{"formula": "Sn3S2Se4", "sg": "P3m1", "xc": "DFT (LDA)", "CBM effective mass [m₀]": 0.33}
{"formula": "Zn3Li4", "sg": "P6/mmm", "xc": "DFT-HSE06", "remark": "doubtful: it includes the strain energy of another functional's geometry", "energy relative to the I4/mmm phase [meV per atom]": -35.50}
{"formula": "Zr2ScFe2Cu", "sg": "I4mm", "case": "+3.6% biaxial strain in the (110) plane", "xc": "DFT-r2SCAN", "N(E) within ~0.4 eV of E_F [states/eV per atom]": 0.607, "strain energy [meV per atom]": 31.70, "average in-plane stress (tensile positive) [GPa]": 8.567}
{"formula": "Mn5B2", "sg": "C2/c", "case": "under uniaxial strain of +2% in the [010] direction", "xc": "PBEsol+DMFT", "largest long-lived d-shell local moment in the paramagnetic state [Bohr magnetons]": 0.871, "largest instantaneous d-shell magnetic moment [Bohr magnetons]": 2.175, "quasiparticle mass enhancement": 1.824}
{"formula": "Sn3Y4Si5", "sg": "C2", "xc": "DFT-PBEsol", "volume [Å3/atom]": 22}
{"formula": "Ag2Ga3Sn", "sg": "C2/m", "xc": "DFT-r2SCAN", "N(E) within ~0.2 eV of E_F [states/eV per atom]": 0.344}
{"formula": "Tl12Mn", "sg": "Im-3", "xc": "DFT-PBEsol", "reflectivity at 589 nm [%]": 79.02, "real part of the complex refractive index at 589 nm": 1.932, "imaginary part of the refractive index at 589 nm": 5.314, "real part of the complex refractive index at 193 nm": 0.518, "imaginary part of the refractive index at 193 nm": 1.726}
{"formula": "AlAsSiS", "sg": "P3m1", "case": "(0001) in-plane biaxial strain of -1%", "xc": "HSE06+D3", "calculated energy band gap [eV]": 2.0}
{"formula": "Sc2CrPt9", "sg": "P4/mmm", "xc": "AM05", "net magnetic moment μ [μB/atom]": 0.2}
{"formula": "CoPt4Mo3", "sg": "Cmm2", "xc": "MACE-MPA-0 (machine-learned potential)", "volume [Å3/atom]": 15}
{"formula": "CdHgMgTe3", "sg": "P3m1", "xc": "DFT-PBEsol", "E_form [eV/atom]": -0.4}
{"formula": "Ca6Eu", "sg": "R-3", "xc": "DFT-r2SCAN", "net magnetic moment μ [μB/atom]": 1.1}